Simulation summary

Crystal  Symmetry  Case  Theory  Remark  Result
diamond cubic Si  Fd-3m  interstitial vanadium (V, which isn't a vacancy), charge +1, spin 2, about D2d symmetry, nucleus: V with 10 Si at 2.47 to 2.75 Å, part of the defect and with the most spin  PBEsol on HSE06 geometries  not checked against measurements; the ground state is unsure; not a gapped ground state in this method  quadrupole coupling eQVzz/h of ⁵¹V -0.61 MHz
wurtzite ZnO  P63mc  vanadium (V, which isn't a vacancy) on Zn's site, charge +2, spin 1/2, about Cs symmetry, nucleus: V with 4 O at 1.80 to 1.82 Å, part of the defect and with the most spin  HSE06  not checked against measurements  quadrupole coupling eQVzz/h of ⁵¹V -8.79 MHz; field-gradient asymmetry η 0.11